Simulation summary

Calculations on an O vacancy near the interface of amorphous Al2O3 on amorphous SiO2 (5.2 Å into the amorphous Al2O3 from interface 1) with TASK (remark: one site in one model; includes a wider rearrangement of the stack; the carrier is trapped on other atoms nearby; a lower structure may be missing; the same calculation in HSE06 missed its lab check) yield a transition level above valence band of amorphous Al2O3 (+2/0) of 4.00 eV.